## HfMoSe4 (#12)
r2SCAN+rVV10 results
density: 6.947 g/cm³
mean distance to the nearest neighbour: 2.604 Å
lattice constant a: 13.72 Å
lattice constant b: 3.706 Å
lattice constant c: 6.211 Å
β of the conventional cell: 116.7 °

## Cr6AlGe (#200)
r2SCAN+SOC results
density of states within about 0.2 eV of the Fermi level: 0.725 states/eV per atom